* gas-phase reaction Ru(CH2CHCH2)2(cod) → Ru(CH2CHCH2)2 + cod, cod: 1,5-cyclooctadiene: a collision-limit estimate on ωB97M(2)//PBE0-D3(BJ) with Lindemann falloff (remark: not checked against measurements; far from the other functionals; a ground state's spin is unsure) log k upper limit (base 10, k in s⁻¹) at 300 °C and 100 Pa N2 -3.5
* Lu5In3 (P63/mcm), r2SCAN structure: PBEsol (remark: a lower, magnetic state may exist) ballistic conductance per unit area across the (0001) plane 0.313 ×10¹⁵ S/m², ballistic conductance per unit area across the (10-10) plane 0.273 ×10¹⁵ S/m², ballistic conductance per unit area across the (11-20) plane 0.281 ×10¹⁵ S/m², ballistic conductance per unit area across the (10-11) plane 0.308 ×10¹⁵ S/m²
* Rh (Fm-3m, #225), migration of the P interstitial: RPBE on rescaled r2SCAN geometries (remark: not checked against measurements; the small cell strains the saddle, raising its energy) migration energy for three-dimensional diffusion excluding zero-point energy 2.01 eV, E_m for 3D diffusion (incl. r2SCAN ZPE) 1.99 eV
* the aqueous conversion of [BiCl(H2O)7]²⁺ (dodecahedral, singlet) to [BiCl(H2O)6]²⁺ (pentagonal bipyramidal, singlet), balanced by liquid water: LC-ωPBE-D3(BJ)/SMD//B3LYP-D4 with no outer waters (remark: not checked against measurements) ΔG°(25 °C) 8.1 kJ mol⁻¹
* initially clean Si(100)-p(2×2) with buckled dimers after adsorption of 0.8 HBr molecules per nm², in-plane supercell area: 1.18 nm2: r2SCAN+rVV10 (remark: from a provisional projection) mean H-Si ICOHP for added H bonded to 1 Si -6.09 eV, mean hydrogen–silicon bond order (ICOBI) for added hydrogen bound to 1 Si 0.94
* H:Ge(001)-2×1 with one C atom paired with the first atom in its dimer, reaction H* + H* → H2(g) (recombinative desorption) at neighbouring atoms of two dimers in one row (Ge-H and Ge-H), 2.56 nm² simulation cell: transition-state theory on r2SCAN+rVV10 (remark: this method missed its lab check on barriers) decadic logarithm of the kinetic constant for passing over the barrier, k in s⁻¹, at 300 °C -1.0, decadic logarithm of the kinetic constant for passing over the barrier, k in s⁻¹, at 400 °C 1.2, decadic logarithm of the kinetic constant for passing over the barrier, k in s⁻¹, at 500 °C 2.7
* bare C54-TiSi2(001), surface Si atom (bonded to H, 2 Si and 4 Ti; 0.1 Å above the adsorbate-free surface's top heavy atom) beside reacted SiH2(NHtBu)2 (split into C8H21N2Si (on Si and Ti) and H (on Si)), coverage 0.64 per nm²: RPBE ΔSCF on r2SCAN+rVV10 geometries (remark: its lab check passed, but had no case like this; the thin slab distorts; the surface is metastable, as it has a lower form; other products may be lower) Fermi-referenced Si 2p3/2 XPS binding energy calibrated to a single measured peak 99.37 eV, silicon 2p3/2 core-electron binding energy shift (ΔCEBE) from the same level in the substrate 0.29 eV
* low-density amorphous structure of InGaZnO4 at 4.75 grams per cubic centimetre, O atom (bonded to 3 In and 1 Zn; 2.69 Å from the defect) at an O vacancy holding one H (charge -1; as H on metal; the missing O was bonded to 3 In; nearest metals In at 2.0 Å, In at 2.2 Å, In at 2.3 Å, Ga at 3.2 Å and Zn at 3.6 Å): r2SCAN (remark: such values missed their lab check; a learned potential made the glass; it may ionize in a larger cell; metals trap two of the electrons, and in HSE06 such forms are almost never as stable as charge +1) ¹⁷O quadrupole coupling C_Q (eQV_zz/h) 1.96 MHz, quadrupolar asymmetry parameter η_Q 0.53
* Al3Mo (C2/m, #12): RPBE//rev-vdW-DF2 harmonic formation enthalpy at 298 K -0.303 eV per atom
* B2 AgSc, relaxed using the r2SCAN functional: r2SCAN ⟨v_F⟩ 5.84 ×10⁵ m/s
* clean CoSi2(111) with the surface stacking sequence Si/Co/Si, N atom (in C2H6N; bonded to 2 C, and to Si of the surface) of reacted Sn(NMe2)4 (split into C6H18N3Sn (on Co and Si) and C2H6N (on Si)), areal coverage of 0.91 per square nanometer: RPBE ΔSCF on r2SCAN+rVV10 geometries (remark: not checked against measurements; other products may be lower) N 1s core-electron binding energy shift (ΔCEBE) relative to N attached to 2 C and one Sn in gaseous TDMASn, corrected by adding the work function of the surface without adsorbates -0.28 eV
* gas-phase reaction MoO2(acac)2 → MoO(acac)2 + O, acac: acetylacetonate: r2SCAN+rVV10//PBE0-D3(BJ) (remark: not checked against measurements; a ground state's spin is unsure) enthalpy of reaction at 298 K 587.6 kJ mol⁻¹